Formula & Symmetry & System & Theory & Remark & Result & lab value \\
\hline
NiLa$_{2}$ & C2/m & (110) surface plane, 3.5 Å slab & BLYP & - & density of states N(E) averaged over approximately E$_{F}$ ± 0.2 eV 1.286 states/eV per atom & - \\
Al$_{2}$CuAgSe$_{4}$ & I$\bar{4}$2m & (100) surface plane, 11.2 Å slab & DFT (r2SCAN) & - & average nearest-neighbour interatomic distance 2.375 Å; film thickness measured between the outermost atomic centers 11.65 Å; shortest nearest-neighbor distance 2.209 Å & - \\
NbNaK$_{2}$O$_{4}$ & I$\bar{4}$ & Sr-on-K substitution (site 2 of 2), 1 of 10 replaced & hybrid DFT (HSE06) & doubtful: it includes the strain energy of another functional's geometry & ΔE$_{sub}$ 0.4 eV & - \\
Cu$_{11}$NiLa & P$\bar{1}$ & neutral H in an interstitial position, simulation box of 26 atoms & hybrid DFT (HSE06) & - & density of states N(E) averaged over approximately E$_{F}$ ± 0.4 eV 0.266 states/eV per atom & - \\
ordered Cd$_{0.25}$Mg$_{0.75}$Te & Pmm2 & - & DFT (PBEsol) & - & orientationally averaged effective hole mass (harmonic average) 0.345 m_0 & - \\
CuIr$_{8}$ & I4/mmm & (100) surface plane, 8.1 Å slab & HISS & doubtful: it includes the strain energy of another functional's geometry & surface energy σ 3.3 J/m² & - \\
Al$_{2}$Ag$_{2}$Sr & I4/mmm & (100) surface plane, 6.5 Å slab & r2SCAN+SOC & doubtful: it includes the strain energy of another functional's geometry & surface energy σ 0.9 J/m² & - \\
L10 FeNi & - & - & optB86b-vdW & - & density of states N(E) averaged over approximately E$_{F}$ ± 0.4 eV 0.838 states/eV per atom; spin polarisation of the electronic states near the Fermi level -35.15 %; maximum atom-resolved spin moment 2.592 μB & Fe0.5Ni0.5 (alloy, Fm-3m): ordered moment 2.6 μB (for Fe, neutron diffraction and magnetometry) \\
Sn$_{2}$Cu$_{4}$AgPd & Pm & - & DFT (r2SCAN) & - & lattice parameter along the a axis 4.787 Å; lattice parameter b 4.412 Å; lattice constant c 5.759 Å & - \\
Hf2Ge & P-62m & - & OFR2 & - & density of states N(E) averaged over approximately E$_{F}$ ± 0.4 eV 0.503 states/eV per atom & - \\
NbInO$_{4}$ & C2/c & - & WC & - & calculated bandgap energy 2.4 eV & - \\
CuSr$_{2}$O$_{2}$Br & R$\bar{3}$m & (11$\bar{2}$0) surface plane, 6.0 Å slab & hybrid DFT (HSE06) & - & calculated bandgap energy 2.7 eV & - \\
CoMgLi$_{2}$F$_{6}$ & R3 & neutral vacancy on the F sublattice (site 1 of 2), simulation box of 40 atoms & DFT (r2SCAN) & - & total spin moment per cell 11 μB & - \\
CoIr$_{2}$V & P4/mmm & Nb-on-vanadium substitution, 1 of 8 replaced & DFT (PBEsol) & - & density of states N(E) averaged over approximately E$_{F}$ ± 0.4 eV 0.699 states/eV per atom & - \\
IrZrP & P$\bar{6}$2m & - & PET-MAD-S 1.6 (machine-learned potential) & without LO-TO splitting & maximum zone-center phonon frequency (no LO-TO splitting) 359 cm-1 & - \\
SbAsO3 & - & neutral As-on-Sb antisite in a sheet, 30-atom cell & hybrid DFT (HSE06) & - & calculated largest spacing between adjacent energy levels near the Fermi level 5.299 eV; calculated highest occupied to lowest unoccupied eigenvalue gap 5.299 eV & - \\
Cu4MnTe4 & I-42m & - & BEEF-vdW & - & magnetic moment per atom 0.4 μB/atom & - \\
Cu$_{6}$Ni$_{3}$Co & C2 & - & DFT (r2SCAN) & - & mean atomic volume 11 Å³ per atom & - \\
HgCuAgGeSe$_{4}$ & I$\bar{4}$ & neutral vacancy on the Se sublattice, simulation box of 32 atoms & LC-ωPBE+SOC & - & calculated largest spacing between adjacent energy levels near the Fermi level 4.932 eV; calculated highest occupied to lowest unoccupied eigenvalue gap 4.932 eV & - \\
hexagonal YH$_{3}$O$_{3}$ & P6$_{3}$/m & (10$\bar{1}$0) surface plane, 10.8 Å slab & SCAN & - & E$_{vac}$ − E$_{VBM}$ 6.0 eV & - \\
perovskite ZnGeO$_{3}$ & Pnma & Pt-on-Zn substitution, 1 of 8 replaced & HISS & - & calculated largest spacing between adjacent energy levels near the Fermi level 2.896 eV; calculated highest occupied to lowest unoccupied eigenvalue gap 2.896 eV & - \\
Ag$_{2}$AuCa$_{4}$ & R$\bar{3}$m & neutral C in an interstitial position, 28-site supercell, all Δμ = 0 relative to the elemental phases & DFT (PBEsol) & - & defect formation enthalpy ΔH$_{f}$ 2.0 eV & - \\
Hf2S & P63/mmc & Pd substituting for Hf, 2.08% Pd & DFT (PBEsol) & - & density of states N(E) averaged over approximately E$_{F}$ ± 0.4 eV 0.462 states/eV per atom & - \\
Ga$_{2}$Ti$_{6}$P & P$\bar{6}$2m & - & DFT (r2SCAN) & - & lattice parameter along the a axis 6.940 Å; lattice constant c 3.426 Å & - \\